| Formula | Symmetry | Theory | Free-carrier plasma frequency [eV] | rms Fermi velocity ⟨v_F²⟩^(1/2) [×10⁵ m/s] | ρ0 × λ [×10⁻¹⁶ Ω m²] | Smallest principal plasma frequency [eV] | Largest principal plasma frequency [eV] | Resistivity × MFP along the best axis [×10⁻¹⁶ Ω m²] |
|---|---|---|---|---|---|---|---|---|
| SrMg3Sn2 | C2/m | r2SCAN meta-GGA | 2.12 | 3.70 | 47.3 | 1.51 | 2.69 | 32.0 |
| PdCu5Zn2 | No. 55 | r2SCAN meta-GGA | 6.19 | 7.63 | 10.3 | 5.76 | 6.68 | 9.32 |
| Hf5In3B | No. 193 | r2SCAN meta-GGA | 2.85 | 3.69 | 23.8 | 1.48 | 4.48 | 10.3 |
| Sr2Mg6Al | No. 12 | r2SCAN meta-GGA | 3.82 | 5.81 | 20.9 | 3.58 | 3.96 | 19.5 |
| Sc4SbTe2Se | No. 10 | r2SCAN meta-GGA | 3.19 | 4.09 | 21.0 | 2.69 | 3.57 | 17.2 |
| Ca2CuAg | No. 123 | r2SCAN meta-GGA | 6.22 | 6.99 | 9.81 | 6.08 | 6.49 | 9.43 |
| TaIr2Zn | No. 47 | r2SCAN meta-GGA | 6.00 | 7.07 | 10.2 | 3.08 | 7.20 | 6.50 |
| BaCaAu | No. 61 | r2SCAN meta-GGA | 1.67 | 2.20 | 42.5 | 1.42 | 1.80 | 38.1 |
| Y6SbP2Se3 | No. 12 | r2SCAN meta-GGA | 3.22 | 5.61 | 28.5 | 2.61 | 3.69 | 22.6 |
| Pt9InGa2 | No. 123 | r2SCAN meta-GGA | 3.81 | 3.52 | 12.9 | 2.98 | 4.16 | 11.0 |
| ordered Nb3In0.25Ga0.75 | No. 47 | r2SCAN meta-GGA | 3.17 | 2.16 | 11.8 | 3.07 | 3.26 | 11.3 |
| Sr3RhSn3 | No. 12 | r2SCAN meta-GGA | 2.48 | 3.61 | 33.3 | 1.29 | 3.67 | 15.3 |
| AgZn4Ga4 | I4/mmm | r2SCAN meta-GGA | 9.60 | 13.5 | 7.80 | 9.18 | 10.39 | 6.56 |
| Cs2Pt3O8 | No. 12 | r2SCAN meta-GGA | 0.45 | 1.39 | 383 | 0.03 | 0.75 | 145 |
| Ti4RuCu | No. 123 | r2SCAN meta-GGA | 3.82 | 3.76 | 13.2 | 2.48 | 4.34 | 10.2 |
| Li2CuSn2 | No. 141 | r2SCAN meta-GGA | 5.06 | 8.48 | 17.1 | 4.65 | 5.25 | 15.9 |
| Au12In5Ga2 | No. 12 | r2SCAN meta-GGA | 4.62 | 7.80 | 19.3 | 4.18 | 5.18 | 16.2 |
| LaFe4Ge6 | No. 121 | r2SCAN meta-GGA | 0.50 | 1.29 | 268 | 0.44 | 0.53 | 246 |
| Pd8Cu2Sb | C2/m | r2SCAN meta-GGA | 3.87 | 4.24 | 16.3 | 3.42 | 4.21 | 14.4 |
| Ba2Pt3Ga | No. 25 | r2SCAN meta-GGA | 3.18 | 4.48 | 23.9 | 2.54 | 3.61 | 19.4 |
| YCu6Au6 | Immm | r2SCAN meta-GGA | 5.16 | 7.27 | 14.3 | 4.54 | 5.44 | 13.0 |
| HfPd5Si | P4/mmm | r2SCAN meta-GGA | 3.02 | 5.22 | 34.6 | 2.90 | 3.08 | 33.6 |
| Rh5IrB4 | No. 12 | r2SCAN meta-GGA | 4.89 | 4.70 | 10.2 | 4.21 | 5.77 | 7.37 |
| ZrCuGeAs | No. 129 | r2SCAN meta-GGA | 4.83 | 7.87 | 17.7 | 3.32 | 5.43 | 14.3 |
| WCrB2 | No. 38 | r2SCAN meta-GGA | 3.57 | 2.99 | 12.8 | 3.28 | 3.80 | 11.3 |
| LaCu6Au6 | No. 71 | r2SCAN meta-GGA | 4.72 | 6.79 | 15.8 | 3.94 | 5.26 | 13.7 |
| TiZnGaAl | No. 47 | r2SCAN meta-GGA | 5.22 | 7.46 | 14.4 | 5.11 | 5.39 | 13.9 |
| Ti6Fe5Co | Cmmm | r2SCAN meta-GGA | 3.47 | 4.05 | 18.1 | 3.32 | 3.66 | 16.0 |
| HfPdAl | No. 189 | r2SCAN meta-GGA | 2.95 | 4.83 | 27.5 | 0.97 | 4.92 | 9.91 |
| Mg2Ir2Ge | No. 71 | r2SCAN meta-GGA | 5.53 | 7.29 | 12.5 | 4.19 | 6.84 | 8.97 |
| Hf2Pd9In | No. 123 | r2SCAN meta-GGA | 3.13 | 5.37 | 29.2 | 2.81 | 3.28 | 25.9 |
| MnFe2GaN | No. 12 | r2SCAN meta-GGA | 2.50 | 2.34 | 19.5 | 2.09 | 2.69 | 16.9 |